Crystal	Space group	System	Method	Ionisation energy [eV]
(010) Sr$_{5}$N$_{2}$S$_{2}$ surface	C2/m, no. 12	t$_{film}$ = 4.9 Å	HISS	3.81
In$_{2}$SeS	Pmn2$_{1}$, no. 31	2D form, 2-layer-thick film	r2SCAN+D3(BJ)	6.09
Ag2SiSe3	P21/c	(010) surface, 3.4 Å film	N12	5.29
(001) NaCdSbS$_{3}$ surface	C2/c, no. 15	t$_{film}$ = 16.5 Å	SOGGA	4.58